[r²SCAN+rVV10] fluorinated ZnO(101̄0) in the wurtzite structure, 11.9×10¹⁴ F/cm², ligand transfer F* + B(OCH3)3 → OCH3* + BF(OCH3)2, which hands OCH3 to a top Zn atom (originally bonded to 4 F and 1 O), 1.34 nm² cell (remark: the surface is metastable, as it has a lower form): length of the new O-Zn bond in the product = 1.94 Å
[r²SCAN with a full core hole] a-InGaZnO (In:Ga:Zn = 2:1:1), O atom (neighbours Ga at 1.82 Å (which has 4 O), Zn at 1.99 Å (4 O), In at 2.09 Å (5 O); 2.85 Å from the defect) at an O vacancy (charge +2; the missing O was bonded to 2 In and 1 Ga; nearest metals In at 2.2 Å, Ga at 2.9 Å, Zn at 3.2 Å, In at 3.4 Å and Ga at 3.8 Å), 1 eV broadening, energy scale calibrated to ZnO's measured peak (remark: not checked against measurements; a learned potential made the glass): peak cross-section of the O K-edge absorption (1st of 3 peaks) = 1.06 Mb, peak cross-section of the O K-edge absorption (2nd of 3 peaks) = 0.92 Mb, peak cross-section of the O K-edge absorption (3rd of 3 peaks) = 0.44 Mb
[RPBE//rev-vdW-DF2] CH₃CH₂I* → CH₂CH₂I* + H* on Ir(111) precovered with 2.9 CH₂CHCH₂/nm², 1.03 nm² cell (remark: the layer rearranges into a higher form than its reference, and a lower one may exist; any barrier to entering the layer is left out; further bonds break past the saddle; the top lies below the separated reactants or products): energy of the transition state relative to the gas-phase reactant = 1.33 eV
[HSE] alpha-Ge, As_Ge-Oᵢ pair, at the measured lattice, charge +1, C1 symmetry: mean distance from O to 2 Ge neighbours (for the defect's O, 64-site cell, one k-point) = 1.762 Å
[HSE] A-La₂O₃, Si_La-Y_La pair, charge 0, spin 1/2, about Cs symmetry, nucleus: O with 1 Y at 2.19 Å and 3 La at 2.35 to 2.43 Å, 2.19 Å from the atom with the most spin, mean of 2 alike (remark: this charge is never the stable one): principal ¹⁷O hyperfine value (smallest in size) = 0.20 MHz, principal ¹⁷O hyperfine value (middle in size) = 0.40 MHz, principal ¹⁷O hyperfine value (largest in size) = -13.9 MHz, core-polarization part of the isotropic ¹⁷O hyperfine coupling = 3.48 MHz
[LDA on r²SCAN+rVV10 geometries] short-circuited Pt/o-Hf₀.₅Zr₀.₅O₂/Pt heterostructure (polar Pca2_1 phase, all layers (111)-oriented), 6 cation planes thick, ordered alloy, fcc Pt strained to fit the film, abrupt single-domain model, polarization counted from cubic fluorite, with 1 O added for each outermost cation at its top interface, polarized away from the top interface (remark: not checked against measurements; an electrode reconstructed; an electrode reconstructed in the reference capacitor): shift of the top interface's electron barrier from the stoichiometric interface's = 0.59 eV
[TASK] H interstitial at SiO₂/polar Al₀.₂₅Ga₀.₇₅N interfaces, 4.8 Å into the Al0.25Ga0.75N from interface 2, the N face, (000-1), of Al0.25Ga0.75N against SiO2, bonded to 1 N at charge +1, bonded to 3 Al at charge -1 (remark: one site in one model; a metastable level in HSE06; the same calculation in HSE06 missed its lab check): transition level above valence band of Al0.25Ga0.75N (+1/0) = 3.44 eV, transition level above valence band of Al0.25Ga0.75N (0/-1) = 1.10 eV
[HSE06 on r²SCAN geometries] amorphous In-Ga-Zn oxide (In:Ga:Zn = 3:2:1), O atom (bonded to 1 In and 2 Ga; 2.58 Å from the defect) at interstitial H (charge -1; as a hydroxyl; nearest metals Zn at 2.4 Å, Ga at 2.4 Å, Ga at 2.5 Å, Ga at 2.7 Å and In at 2.9 Å) (remark: such values missed their lab check; a learned potential made the glass; metals trap two of the electrons, and in HSE06 such forms are almost never as stable as charge +1; includes a lasting rearrangement of the glass): quadrupole coupling C_Q of ¹⁷O = 3.92 MHz
[r²SCAN + Kubo-Greenwood on PBEsol geometries] NiSi [Pnma, no. 62], randomly distributed substitutional Sn on Si sites, 12.0 per 100 lattice sites, or 24% of the Si sites, atoms at rest, averaged over directions: residual resistivity = 28.4 μΩ cm, residual resistivity per defect concentration = 2.4 μΩ cm per % of sites
[optB88-vdW//rev-vdW-DF2] the reaction CH3CCH2* → CH2CCH2* + H* on Hf/N-terminated HfN(100) (remark: not checked against measurements): reaction energy (each species adsorbed separately) = -0.22 eV
[binary-encounter-Bethe (BEB) theory on G0W0 levels//ωB97X-D3(BJ)] gaseous LaCp2H, name: bis(cyclopentadienyl)hydridolanthanum (remark: not checked against measurements): peak total electron-impact ionization cross section = 31.3 Å², electron energy at the peak of the ionization cross section = 68 eV
[B3LYP-D4/C-PCM] the intermediate in the aqueous cleavage of the In-O bond of InF2(H2O)-OIn(OH)2(H2O) (a cluster model of In2O3) by H3PO4, 3 further explicit waters, etchant at 1 mol/L, a path on which the metal first binds the new group; at this point: with the bond whole and a new group other than water on the metal: In-O distance (bond to the leaving group) = 2.158 Å
[HSE] 4H-SiC [P63mc], Ga on Si's site next to a vacancy of C, 4H polytype, charge 0, spin 1/2, on the hexagonal site of Si and the quasi-cubic site of C, about Cs symmetry, nucleus: Si with 4 C at 1.88 to 1.91 Å, 3.05 Å from the atom with the most spin: net spin on the atom (in its Voronoi cell) = 0.015 electrons, net s spin on the atom (in its PAW sphere) = 0.002 electrons, net p spin on the atom (in its PAW sphere) = 0.007 electrons, net d spin on the atom (in its PAW sphere) = 0.001 electrons
[HSE06-D3(BJ)//r²SCAN+rVV10 with a CCSD(T) cluster correction] β-Si₃N₄(0001) with surface group densities of 6.0 nm⁻² for OH and 6.0 nm⁻² for NH, etch step (*N)Si(OH)3 + H2O(g) → *NH + Si(OH)4(g) (H2O breaking the last Si-N back bond, with a neighbouring group of the surface as the proton's relay; once the site has reacted with 2 H2O), 1.50 nm² cell (remark: not checked against measurements; a better way to the gas may need less; the reference surface relaxed to a lower form; the surface is metastable, as it has a lower form): desorption energy of the gaseous product = 1.03 eV
[GGA-PBEsol] NiGe [Pnma], MnP-type structure, axes b < a < c, in tension along [001], other stresses relaxed: true tensile stress (at 1% tensile strain) = 1.30 GPa, true tensile stress (at 2.5% tensile strain) = 2.97 GPa, true tensile stress (at 5% tensile strain) = 5.15 GPa, true tensile stress (at 7.5% tensile strain) = 7.21 GPa, true tensile stress (at 8.8% tensile strain) = 7.80 GPa, true tensile stress (at 9.4% tensile strain) = 7.95 GPa
[HSE06 on r²SCAN geometries] amorphous In-Ga-Zn oxide (In:Ga:Zn = 2:3:1), O atom (bonded to 1 In, 1 Ga and 2 Zn; 3.69 Å from the defect) at an O vacancy holding one H (charge -1; as H on metal; the missing O was bonded to 1 In, 2 Ga and 1 Zn; nearest metals Zn at 1.6 Å, Ga at 2.0 Å, Ga at 2.1 Å, In at 2.5 Å and Ga at 2.9 Å) (remark: such values missed their lab check; a learned potential made the glass; it may ionize in a larger cell; metals trap two of the electrons, and in HSE06 such forms are almost never as stable as charge +1): quadrupole coupling C_Q of ¹⁷O = -3.99 MHz
[transition-state theory on HSE06-D3(BJ)//r²SCAN+rVV10] hydroxylated monoclinic ZrO2(-111), with 4.5 bridging OH per nm², reaction O-H* + Ti(OiPr)4 → O-Ti(OiPr)3* + iPrOH (first ligand exchange), 1.33 nm² cell (remark: r2SCAN+rVV10 missed its lab check on barriers): log10 of the rate constant of crossing the barrier in s⁻¹ (from the adsorbed state, 100 °C) = 3.0, log10 of the rate constant of crossing the barrier in s⁻¹ (from the adsorbed state, 200 °C) = 5.1, log10 of the rate constant of crossing the barrier in s⁻¹ (from the adsorbed state, 300 °C) = 6.4, log10 of the rate constant of crossing the barrier in s⁻¹ (from the adsorbed state, 400 °C) = 7.4
[HSE] wurtzite BeO [P63mc], Nb on Be's site: emission width at 300 K (electron capture at charge +2) = 0.85 eV
[HSE06-D3(BJ)//r²SCAN+rVV10 with a ωB97M-V cluster correction] SiO₂(101) surface (α-cristobalite) bearing 4.9 OH/nm² as single silanols, reaction O-WCl4* + H2S → O-WCl3(SH)* + HCl (co-reactant's ligand exchange; following O-H* + WCl5 → O-WCl4* + HCl; the grafted W is bonded to one O and one OH of the surface), 1.63 nm² cell (remark: not checked against measurements): adsorption energy before reaction (negative if bound) = -0.81 eV, reaction energy (from the separated reactants to the separated products) = 0.05 eV, reaction energy (from the separated reactants to the adsorbed products, before desorption) = -0.05 eV, desorption energy of the gaseous product = 0.10 eV
[r²SCAN+rVV10] Hf₀.₅Zr₀.₅O₂ (polar orthorhombic Pca2₁) doped with Ba on 6.25% of the cation sublattice and charge-balanced by vacancies on 3.12% of O sites, (001) film at +2% biaxial strain, one quasi-random Hf15Zr15Ba2O62 cell, lowest unconstrained path found for polarization reversal in 32 formula units: volume per cation site (at the transition state) = 35.51 Å³, calculated band gap (at the transition state) = 4.4 eV
[ωB97M-V/SMD//B3LYP-D4] Sc–O bond cleavage in Sc(OH)F(H₂O)-OSc(OH)₂(H₂O) (a cluster model of Sc₂O₃) by HF₂⁻ in aqueous solution, 3 further explicit waters, etchant at 1 mol/L, a path on which the metal first binds the new group (remark: this method missed its lab check; in ωB97M-V/SMD it lies below a neighboring minimum, so is no barrier from that side; includes the metal's uptake of water; the metal may hold too few waters; forms with a further bridge, which can be much lower, were left out): Gibbs energy of the third transition state relative to the separated reactants (2 H transfers, 25 °C) = -110.5 kJ/mol
[TASK on r²SCAN geometries] InN:Ge (P6_3mc, N_Ge = 4.5×10²⁰ cm⁻³, substitutional on 1.39% of the In sublattice), periodic array of neutral dopants, at the undoped r2SCAN lattice, no spin-orbit coupling (remark: not checked against measurements): number of free electrons per dopant = 1
[PBE0-D3(BJ) on r²SCAN+rVV10 geometries] amorphous SnO2, reaction Sn-O + H2 → Sn-H + H-O of one molecule with one Sn-O bond, at one 2.03 Å bond picked as typical, with the attacked Sn bonded to 6 O, and the leaving O to 3 Sn at angles of 107° and 127° to the bond (remark: barely checked against measurements; a learned potential made the glass; probably about 0.2 eV too low, to judge by coupled cluster on molecules; the search is unsure in glasses with a metal; reducing the cations instead may be far more favourable; the attacked bond doesn't fully break): transition-state energy (relative to the free gas and the empty glass) = 2.13 eV, activation barrier (from the molecule's lowest state beside the bond) = 1.86 eV
[optB88-vdW//rev-vdW-DF2] reaction Co(tmeda)(C2H4)* → Co(C2H4)* + tmeda* on Co(0001), tmeda: tetramethylethylenediamine (remark: this method puts whole depositions too far uphill): reaction energy (each species adsorbed separately) = 0.10 eV
[B3LYP-D4/C-PCM] the aqueous cleavage of the Si-Si bond of SiF3-SiH2SiH3 (a cluster model of silicon) by water, 3 further explicit waters, in pure water, associative path (remark: this method missed its lab check): Gibbs energy rise at 25 °C (between the two points that set ωB97M-V's barrier) = 104.0 kJ/mol
[HSE06 on r²SCAN geometries] amorphous In-Ga-O with In:Ga = 2:1, O atom (bonded to 2 In and 1 Ga at 1.84 to 2.13 Å), defect-free, quenched sample 7 (remark: such values missed their lab check; a learned potential made the glass): quadrupole coupling C_Q of ¹⁷O = 4.43 MHz
[r²SCAN+rVV10 with PBEsol's Born charges and ε∞] perovskite KNbO3, (110) film at 0% biaxial strain, space group R3m, pseudocubic axes a ≤ b, single domain at 0 K and fixed strain (remark: this method missed its lab check; the cell is polar, so this may be a frozen ferroelectric's response; one mode may be slightly unstable): permittivity between fields of ±1 MV/cm (normal to the film) = 34.4, polarization induced by 1 MV/cm (normal to the film, in the stiffer sense) = 2.72 μC/cm², energy density stored at 1 MV/cm (normal to the film, in the stiffer sense) = 1.32 J/cm³
[optB88-vdW//rev-vdW-DF2] reaction SiH3CH3* → CH3* + SiH3* on Ru/Si-terminated CsCl-type RuSi(110) precovered with 7.2 Cl per nm², 0.97 nm² cell (remark: the same calculation in rev-vdW-DF2 missed its lab check on clean surfaces' barriers; the barrier may be too high, as the path starts above the reactants' lowest state; the surface itself rearranges; the layer rearranges into a higher form than its reference, and a lower one may exist): energy of the transition state relative to the gas-phase reactant = 0.65 eV, energy of the transition state less that on the clean surface, both relative to the gas = 0.76 eV
[PBEsol on HSE06 geometries] ordered Hf₀.₅Zr₀.₅O₂ [Pc, no. 7], Ta_Hf-Y_Zr pair, polar orthorhombic phase, Hf and Zr in alternate (001) planes, charge -1, spin 1/2, about C1 symmetry: net spin on all the Hf atoms = 0.03 electrons, net spin on all the O atoms = 0.26 electrons, net spin on all the Ta atoms = 0.54 electrons, net spin on all the Y atoms = 0.00 electrons, net spin on all the Zr atoms = 0.17 electrons
[rev-vdW-DF2//r²SCAN+rVV10] AlN(0001), with NH2 on three in four of the top Al atoms and NH3 on the rest, after adsorbing 6.0 HCl per nm², 1.00 nm² cell (remark: the polar slab has an unscreened field): shift of the vacuum level from the unmodified surface (against the potential deep in the slab) = 1.42 eV
[rev-vdW-DF2//r²SCAN+rVV10] Si₂H₆ on the unpassivated (111) face of bixbyite-phase In₂O₃, coverage 0.56 per nm², intact (remark: not checked against measurements; at best metastable, as a reacted form is lower in r2SCAN+rVV10): adsorption energy (negative if bound) = -0.56 eV
[HSE] N-on-O substitutional defect near the amorphous HfO₂/amorphous In₃GaZn₂O₈ heterointerface, 2.6 Å into the amorphous In3GaZn2O8 from interface 1, at a site bonded to 3 In + 1 Zn, Fermi level at the VBM of amorphous In3GaZn2O8, against N2 molecules and O2 molecules (remark: one site in one model; includes a wider rearrangement of the stack; not converged with the cell's size; its depth differs with its charge; not checked against measurements): formation energy (charge +5) = -4.33 eV, formation energy (charge +4) = -2.59 eV, formation energy (charge +3) = -0.51 eV